According to r2SCAN+SOC, InAl2PAs2 (Immm) has a near-Fermi-level density of states (DOS, window half-width ≈ 0.2 eV) of 0.345 states/eV per atom.
At the r2SCAN level, MnCuFe2Pt2Ni6 (I4mm) shows a bulk modulus B of 185 GPa.
At the sX-LDA level, PbGeTe4 (I422) (remark: doubtful: it includes the strain energy of another functional's geometry) shows a PbTe2–GeTe2 mixing energy (I4/mcm endmembers as reference) of 33.05 meV per atom.
At the r2SCAN level, LiY2O3H (Immm) shows a polycrystalline transverse sound velocity of 4.514 km/s and a Debye temperature derived from elastic moduli of 682.4 K.
At the PET-OMat-S (machine-learned potential) level, Sr2Pd3 (Immm) shows a softest optical mode frequency at q = 0 (negative if unstable) of 74.38 cm⁻¹.
At the PET-MAD-S 1.6 (machine-learned potential) level, NbVW (P-3m1) shows a mean atomic volume of 16 Å3/atom.
According to HSE06+D3(BJ), W3SnS7Se (P3m1) (remark: doubtful) has a calculated lowest direct bandgap of 1.744 eV.
At the HSE06 level, Sn2InN (R-3m) shows a near-Fermi-level density of states (DOS, window half-width ≈ 0.2 eV) of 0.302 states/eV per atom and an average Fermi velocity of 11.09 10⁵ m/s.
At the MACE-MPA-0 (machine-learned potential) level, Ta3Ru4Cu (Pmmm) (uniaxial ε_[001] = +4.5%, ε⊥ = 0) (remark: without LO-TO splitting) shows a highest optical phonon frequency at Γ of 205 cm⁻¹.
At the LDA level, ordered Zr0.75Ti0.25Se0.5Te1.5 (P2/m) (under biaxial strain of -1% in the (001) plane) shows a near-Fermi-level density of states (DOS, window half-width ≈ 0.4 eV) of 0.388 states/eV per atom.
According to r2SCAN, BaTiF6 (R-3m) has a static dielectric constant κ of 11.
At the HSE06 level, GaAl2As2Sb (I-4m2) (+0.75% axial strain in the [100] direction) shows a calculated band gap of 1.6 eV.
According to vdW-DF-cx, YSH (P63/mmc) (remark: without LO-TO splitting) has a highest optical phonon frequency at Γ of 1244 cm⁻¹.
According to PBEsol, Cu2ZnSnS4 (P-42c) has a ΔE relative to I-4 of 1.32 meV per atom.
At the MACE-MPA-0 (machine-learned potential) level, ordered K0.25Rb0.75AgSe (I4mm) (+1.8% shear, axes [001] and [110]) shows a softest optical mode frequency at q = 0 (negative if unstable) of 33.86 cm⁻¹.
At the PET-MAD-S 1.6 (machine-learned potential) level, NaTaN2 (I-42d) shows a Hill shear modulus of 32.60 GPa, a Young's modulus (Voigt–Reuss–Hill average) of 83.19 GPa, an elastic constant C11 of 110.2 GPa, an elastic constant C12 of 29.77 GPa, an elastic constant C13 of 51.41 GPa and an elastic constant C33 of 73.74 GPa.